Computed values

At the TM level, a neutral iridium-on-scandium antisite (IrSc) (next to 8 Ru) in Sc3Ru2Ir in P4/mmm, No. 123 (pure-element reservoirs, 24-atom supercell) (remark: doubtful: it includes the strain energy of another functional's geometry) shows a defect formation energy of 1.05 eV.
At the mBEEF level, ZrSi (zirconium monosilicide) in C2/c, No. 15 shows a density of states within about 0.4 eV of the Fermi level of 0.334 states/eV per atom.
At the HSE06+D3 level, HfTeSe4 in C2/m, No. 12 (remark: doubtful) shows a mean electron mass of 0.16 m_e.
At the r²SCAN+SOC level, a neutral zinc vacancy (VZn) in BaSr2Zn in P4mm, No. 99 (pure-element reservoirs, 32-atom supercell) (remark: doubtful: it includes the strain energy of another functional's geometry) shows a defect formation energy of 0.63 eV.
According to DFT-PBEsol, the V3Ru4Zn(11-20) surface in R-3m, No. 166 (slab thickness = 10.5 Å) has a work function of 4.91 eV.
At the DFT-r2SCAN level, a substitutional nitrogen impurity at the oxygen site (NO) (site 2 of 7) in Li2Ti6O13 (lithium hexatitanate) in C2/m, No. 12 (3.85% N-doped) shows a net spin moment of the cell of 1 μB and a largest spin moment on one atom of 0.503 μB.
According to DFT-PBEsol, MgYCoCu3 in R3m, No. 160 has an energy of formation of -0.18 eV/atom.
At the MS-PBEl level, the Cu3BiSe4(110) surface in Pmn21, No. 31 (slab thickness = 10.4 Å) shows a calculated band gap of 0.00 eV.
According to HLE17, the (100) surface of SrO2 (strontium peroxide) in Immm, No. 71 (slab thickness = 14.7 Å) has an ionization energy of 4.66 eV.
At the DFT-HSE06 level, V3Co7 in C2/m, No. 12 (remark: doubtful: it includes the strain energy of another functional's geometry) shows an energy of formation of 0.35 eV/atom.
According to DFT-HSE06, a neutral barium vacancy (VBa) (site 1 of 2) in Ba3ZrTa2O9 in P4/mmm, No. 123 (pure-element reservoirs, 30-atom supercell) (remark: doubtful: it includes the strain energy of another functional's geometry) has a defect formation energy of 1.63 eV.
According to r²SCAN+D3(BJ)-ATM, a substitutional lanthanum impurity at the barium site (LaBa) in Ba2WInO6 in Fm-3m, No. 225 (1 out of 8) (remark: doubtful: the average over energy may be far from the value at the Fermi level itself, and can even change the other way) has a density of states within about 0.4 eV of the Fermi level of 0.592 states/eV per atom.